SevenNet-0 (machine-learned potential) gives the (11-20) surface plane of rhombohedral Au3Cu (space group R-3m) (8.5 Å film) a surface energy γ of 0.99 J m⁻².
HISS gives the (100) surface plane of tetragonal Ti2NbAl5 (space group I4/mmm) (3.9 Å film) (remark: doubtful: it includes the strain energy of another functional's geometry) a surface energy γ of 2.02 J m⁻².
HSE06 hybrid DFT gives the (100) surface plane of monoclinic CsSbF4 (space group C2) (3.8 Å film) a surface energy γ of 0.09 J m⁻².
mBEEF predicts that the (100) surface plane of monoclinic CsHSe (space group P21/m) (9.5 Å film) (remark: doubtful: it includes the strain energy of another functional's geometry) has a surface energy γ of 0.17 J m⁻².
DFT (PBEsol) gives the (100) surface of Rh4Ni3Ge (space group I4/mmm) (5.7 Å film) a surface energy γ of 2.33 J m⁻².
r2SCAN meta-GGA predicts that the (001) surface plane of cubic BaCuAs (space group P213) (13.2 Å film) has a surface energy γ of 0.64 J m⁻².
r2SCAN meta-GGA gives the (0001) surface of Cr3Fe (space group R-3m) (4.0 Å film) (remark: doubtful) a surface energy γ of 2.31 J m⁻².
optB88-vdW predicts that the (110) surface plane of cubic ScZrRuIr (space group F-43m) (6.8 Å film) (remark: doubtful: it includes the strain energy of another functional's geometry) has a surface energy γ of 2.19 J m⁻².